DFT results

We ran DFT-LDA on HfAl4C4 (space group P-3m1) and found that its V/N is 11 Å³/atom.
We ran r2SCAN meta-GGA on Ga$_{2}$Ni$_{4}$Ca (space group I4/mcm) and found that its magnetic moment per atom is 0.0 μ_B/atom.